DFT results

Task: estimate the N12 result for MgCd3Hg2Te6 [P3m1, trigonal].
Answer: volume 34.7 Å³ per atom

Q: What does r2SCAN+rVV10 give for NaLi3Be2Te4 [Cm]?
A: The volume is 22.8 Å³ per atom.

Q: What does PET-OMAD-S (machine-learned potential) give for KNa2BN2 [I4/mmm, tetragonal]?
A: The volume is 15.2 Å³ per atom.

Q: What does r²SCAN give for CdHgZn2S4 [Cm, monoclinic] (at 2 gigapascals)?
A: The volume is 21.8 Å³ per atom.

Task: estimate the LDA result for Hg7Se6Te [R3m, rhombohedral].
Answer: volume 28.9 Å³ per atom

Task: estimate the r²SCAN result for Sr3Al2P4 [C2/c, monoclinic].
Answer: volume 24.9 Å³ per atom

Task: estimate the mBEEF result for WAg2Cu [P4/mmm, tetragonal].
Answer: volume 15.0 Å³ per atom

Task: estimate the LDA result for TiSnPtS6 [R3, rhombohedral] (at 6 gigapascals).
Answer: volume 17.2 Å³ per atom

Q: What does PBEsol give for Cd4MgSeTe4 [I-4m2]?
A: The volume is 32.7 Å³ per atom.

Task: estimate the r²SCAN result for Nb2WZn [P4/mmm, tetragonal].
Answer: volume 16.5 Å³ per atom

Q: What does vdW-DF3-opt2 give for TaWMoRh [P4mm, tetragonal]?
A: The volume is 15.8 Å³ per atom.

Q: What does HSE06 give for BiInSe2 [R3m, rhombohedral]?
A: The volume is 30.2 Å³ per atom.